Computed values

With r²SCAN, we obtain for zinc-blende SiC a length of lattice vector a of 4.355 Å, a D_calc of 3.224 g/cm³, a mean nearest-neighbour distance of 1.886 Å, a shortest Si nearest-neighbour distance of 1.886 Å and a maximum distance from Si to its first-shell neighbors of 1.886 Å. Experimentally, it has a = 4.36 Å (3C, 298 K) and a density of 3.17 g/cm³ (β, whiskers).
With DFT-LDA, we obtain for Rb₂CuAgZn₂Se₄ (C2/m) (-1.6% uniaxial strain along [100]) a theoretical bandgap energy of 1.5 eV.
Calculations on BaSn₂ (P3̄m1) with rev-vdW-DF2 yield a theoretical bandgap energy of 0.0 eV.
Calculations on Mo₂Ag₂Cu (I4mm) with GGA-PBEsol yield a N(E) within ~0.2 eV of EF of 0.686 states/eV per atom.
Calculations on BaSbAsO₆ (P312) (at 8 GPa) with r²SCAN yield a theoretical bandgap energy of 4.2 eV.
Calculations on Cs₂Ga₂As₂O (C2/m) (+4.5% shear strain between [100] and [010]) with PBE0 (remark: without LO-TO splitting) yield a highest optical phonon frequency at Γ of 649 cm-1.
With GGA-PBEsol, we obtain for Sr2NbO4 (I4/mmm) a volume of 14 Å³ per atom.
With r²SCAN+D4, we obtain for SrCa₂Ga₄ (Immm) a N(E) within ~0.2 eV of EF of 0.542 states/eV per atom.